DFT results

RbCr5Te6Se2 (space group C2/m) was studied in DFT (r2SCAN), where its hole mass in the heaviest direction equals 1.06 mₑ, its density-of-states mass of the holes equals 0.90 mₑ, its holes' distance to the next band at their edge equals 0.02 eV and its holes' least distance to the next band, among the states near their edge equals 0.00 eV.
Within r2SCAN+U, wurtzite MnO (space group P63mc) is found to have a hole mass in the heaviest direction of 20.63 mₑ, a density-of-states mass of the holes of 7.35 mₑ, a holes' distance to the next band at their edge of 0.22 eV and a holes' least distance to the next band, among the states near their edge of 0.00 eV.